Calculated properties

- Ni3Ge, (100) film, about 9 Å thick, with Pd for the outermost Ni: r2SCAN electron work function 4.9 eV
- Co3Ag (P-6m2), Au substituting for Ag, 1 in 9: PBEsol energy of substitution -0.2 eV
- ZrNbAlC(11-20) (P-6m2), film 7.9 angstroms in thickness: LDA (remark: doubtful: it includes the strain energy of another functional's geometry) γ_surf 2.6 J/m^2
- ScIn3GaN5(100) (Imm2), film 3.4 angstroms in thickness: r2SCAN (remark: doubtful: the cells may differ in a second way, such as a distortion that only some of them made, so their differences needn't come from the stated change) theoretical min. direct gap 1.384 eV